Simulation summary

## LiAg (space group R-3m), (10-10) surface, 6.8 Å film
PET-OMAD-S (machine-learned potential) results
surface energy: 0.74 J/m2

## MnP-type NiSi (space group Pnma), (100) surface, 10.4 Å film
DFT-LDA results
density of states within about 0.2 eV of the Fermi level: 0.400 states/eV per atom

## monoclinic In5GaAs5P (space group Pm)
DFT-LDA results
energy of mixing from In5GaP6 and In5GaAs6 in the Pm structure: 0.756 meV/atom

## tetragonal tin(IV) sulfide(110) slab (space group I-42d), 13.6 Å film
HSE06@PBE results
calculated band gap: 2.62 eV
experimental value: bulk SnS2 (phase not stated): band gap = 2.18 eV (bulk)

## rhombohedral antimony(11-20) slab, 8.7 Å film
PET-MAD-S 1.6 (machine-learned potential) results
surface energy: 0.42 J/m2

## CdZnSeTe (space group P3m1), (11-20) surface, 6.5 Å film
DFT (PBE) results
mean distance to the nearest neighbour: 2.558 Å
distance between the film's outermost nuclei: 5.048 Å
shortest distance between two atoms: 2.433 Å

## monoclinic lithium metaborate(010) slab, 10.9 Å film
DFT (PBEsol) results
electron affinity: 1.16 eV

## monoclinic ordered Sn0.2Ge0.8Te (space group Cm)
MACE-MPA-0 (machine-learned potential) results
shear modulus (Hill average): 13.90 GPa
Young's modulus (Hill average): 35.92 GPa
Poisson's ratio (Hill average): 0.292

## trigonal ordered K0.75Na0.25Au2 (space group P3m1)
PBE+D3 results
remark: doubtful: it includes the strain energy of another functional's geometry
formation energy: -0.15 eV/atom

## ScNbB2 (space group Pmn21)
PET-MAD-S 1.6 (machine-learned potential) results
formation energy: -0.77 eV/atom

## rhombohedral Y2Sc2InN5 (space group R-3m), neutral vacancy on the Sc sublattice (VSc), 30-atom cell
r2SCAN meta-GGA results
remark: doubtful: the moment doesn't fit the electron count, so bands are partly filled on this k-mesh
net spin moment of the cell: 2.413 μB
largest spin moment on one atom: 0.296 μB

## AsP (space group C2), sheet, 3 layers
r²SCAN+D3(BJ) results
ionization potential: 4.48 eV